First-principles data

PtPd2Ga (Fmmm, No. 69) / PET-MAD-S 1.6 (machine-learned potential) / K0: 168 GPa
Y3Si2N3O4 (I-4m2, No. 119) / r2SCAN / calculated density: 5.661 g/cm^3 / average distance from each atom to its closest neighbor: 2.003 Å / lattice parameter along the a axis: 3.550 Å / length of lattice vector c: 19.97 Å / avg. 1NN shell distance (Y site): 2.522 Å